Simulation summary

formula; space group; theory; result; measured
Hf3ZrN2; P63/mmc; r²SCAN; "ρ 11.74 g cm⁻³; energy above the convex hull of competing phases 66 meV atom⁻¹; cohesive energy 7.07 eV atom⁻¹; DOS(EF) 0.28 per eV per atom"; -
CaScSb; P4/nmm; r2SCAN+rVV10; "ρ 4.24 g cm⁻³; energy above the convex hull of competing phases 36 meV atom⁻¹; cohesive energy 4.05 eV atom⁻¹; DOS(EF) 0.24 per eV per atom"; -
Cd4TeSe3; Pmm2, No. 25; r²SCAN; "ρ 5.58 g cm⁻³; energy above the convex hull of competing phases 9 meV atom⁻¹; cohesive energy 2.47 eV atom⁻¹"; -
inverse trirutile Cr2WO6; P4_2/mnm, No. 136; r2SCAN+U+rVV10; "ρ 6.86 g cm⁻³; energy above the convex hull of competing phases -28 meV atom⁻¹"; density 6680 kg/m³, or 6.68 g/cm³
Th2S3-type Ti2O3; -; r²SCAN; "ρ 5.30 g cm⁻³; energy above the convex hull of competing phases -20 meV atom⁻¹; cohesive energy 6.74 eV atom⁻¹"; "Ti2O3 (R-3c): cohesive energy 6.666 eV per atom; Ti2O3 (corundum, R-3c): density 4.574 g/cm³ (298 K, X-ray diffraction)"
La2Ni2Zn; Immm, No. 71; PBEsol; "ρ 7.83 g cm⁻³; energy above the convex hull of competing phases -1 meV atom⁻¹; DOS(EF) 0.83 per eV per atom"; -
La6Ir3Pt; P2_1/m, No. 11; r²SCAN; "ρ 9.13 g cm⁻³; energy above the convex hull of competing phases 3 meV atom⁻¹; cohesive energy 5.90 eV atom⁻¹; DOS(EF) 0.63 per eV per atom"; -
RhPd2Bi; Pmma; r2SCAN+rVV10; "ρ 13.23 g cm⁻³; energy above the convex hull of competing phases 62 meV atom⁻¹; cohesive energy 4.46 eV atom⁻¹; DOS(EF) 0.50 per eV per atom"; -
Ni4FeS4; I-42m, No. 121; r²SCAN; "ρ 5.16 g cm⁻³; energy above the convex hull of competing phases 57 meV atom⁻¹; cohesive energy 4.29 eV atom⁻¹; DOS(EF) 0.58 per eV per atom"; -
Cu4FeSe4; I-42m, No. 121; r²SCAN; "ρ 6.03 g cm⁻³; energy above the convex hull of competing phases 12 meV atom⁻¹; cohesive energy 3.64 eV atom⁻¹; DOS(EF) 0.29 per eV per atom"; -
AgMg2AlS4; Pmn2_1, No. 31; r2SCAN+rVV10; "ρ 2.97 g cm⁻³; energy above the convex hull of competing phases 22 meV atom⁻¹; cohesive energy 4.13 eV atom⁻¹"; -
La5Ga2Sb2; Cmce, No. 64; r²SCAN; "ρ 6.24 g cm⁻³; energy above the convex hull of competing phases 8 meV atom⁻¹; cohesive energy 4.38 eV atom⁻¹; DOS(EF) 0.84 per eV per atom"; -
CaYO2(O2); Cm, No. 8; r²SCAN; "ρ 3.84 g cm⁻³; energy above the convex hull of competing phases 104 meV atom⁻¹; cohesive energy 5.52 eV atom⁻¹"; -
Fe11Ga13O32; P-1, No. 2; r2SCAN+U; "ρ 5.74 g cm⁻³; energy above the convex hull of competing phases 16 meV atom⁻¹"; -
La2Ag3; Cmcm; r²SCAN; "ρ 7.56 g cm⁻³; energy above the convex hull of competing phases 17 meV atom⁻¹; cohesive energy 3.56 eV atom⁻¹; DOS(EF) 0.90 per eV per atom"; -
La3GaN; Pm-3m; r²SCAN; "ρ 6.38 g cm⁻³; energy above the convex hull of competing phases -34 meV atom⁻¹; cohesive energy 4.84 eV atom⁻¹; DOS(EF) 0.45 per eV per atom"; -